* orthorhombic Sn2PbBaO6 (#38): DFT (PBE) effective mass of electrons 0.39 mₑ